{"formula": "Au2Tl2I3Br5", "sg": "P1, triclinic", "case": "+1.5% biaxial strain in the (001) plane", "xc": "rVV10", "remark": "without LO-TO splitting", "top zone-centre optical mode [cm⁻¹]": 216}
{"formula": "Cd3Hg2Se5", "sg": "I-4m2, tetragonal", "case": "+2% uniaxial strain along [100], other dimensions held", "xc": "Stillinger-Weber (force field)", "remark": "without LO-TO splitting", "top zone-centre optical mode [cm⁻¹]": 251}
{"formula": "HgCd2Sn2Te5", "sg": "Imm2", "xc": "r2SCAN", "remark": "without LO-TO splitting", "top zone-centre optical mode [cm⁻¹]": 116}
{"formula": "Bi2ScAlO6", "sg": "R3, rhombohedral", "case": "-0.75% biaxial strain in the (0001) plane", "xc": "r²SCAN+D3(BJ)", "remark": "without LO-TO splitting", "top zone-centre optical mode [cm⁻¹]": 734}